First-principles data

When AlGaN₂ in No. 123 is calculated with r²SCAN, the lowest ω_opt(Γ) (< 0 if imaginary) is 234.2 cm^-1. We ran PBE on AlGa₂PAs₂ in No. 156 (-2.4% [0001] uniaxial strain) and found that its lowest ω_opt(Γ) (< 0 if imaginary) is 57.99 cm^-1. We ran PBEsol on AlGa₂As₃ in No. 156 (under biaxial strain of +3% in the (0001) plane) and found that its lowest ω_opt(Γ) (< 0 if imaginary) is 54.54 cm^-1. We ran rigid-ion Morse (force field) on Cu2O in Pn-3m (+1.5% uniaxial strain along [001], other dimensions held) and found that its lowest ω_opt(Γ) (< 0 if imaginary) is 25.31 cm^-1. We ran PET-OMat-S (machine-learned potential) on Zn₅HgS₆ in No. 6 and found that its lowest ω_opt(Γ) (< 0 if imaginary) is 32.11 cm^-1. When NiPdSi₂ in No. 25 is calculated with PET-OMat-S (machine-learned potential) (remark: doubtful), the lowest ω_opt(Γ) (< 0 if imaginary) is 67.85 cm^-1. When MnPt2Pd9 in P-3m1 is calculated with SevenNet-l3i5 (machine-learned potential), the lowest ω_opt(Γ) (< 0 if imaginary) is 71.54 cm^-1. We ran PET-MAD-S 1.6 (machine-learned potential) on Nb₄TiC₂N₃ in No. 166 and found that its lowest ω_opt(Γ) (< 0 if imaginary) is 90.32 cm^-1. When orthorhombic indium(II) sulfide ([100]–[001] shear strain: +4.5%) is calculated with SevenNet-0 (machine-learned potential) (remark: doubtful: it relaxed to a cell whose proportions differ from the given one's by over 8%), the lowest ω_opt(Γ) (< 0 if imaginary) is 27.09 cm^-1. When FeB-type titanium monosilicide in No. 62 (+1% [010] uniaxial strain) is calculated with PET-OMat-S (machine-learned potential), the lowest ω_opt(Γ) (< 0 if imaginary) is 167.8 cm^-1. We ran PBE on ZnMgO₂ in No. 156 (under biaxial strain of +1.6% in the (0001) plane) and found that its lowest ω_opt(Γ) (< 0 if imaginary) is 136.9 cm^-1 and its ε_∞ (isotropic average) is 3.811. When aluminum(III) oxide (Al₂O₃) in No. 160 (-3% equibiaxial strain in (0001), other strain components zero) is calculated with PET-OMAD-S (machine-learned potential), the lowest ω_opt(Γ) (< 0 if imaginary) is 238.0 cm^-1.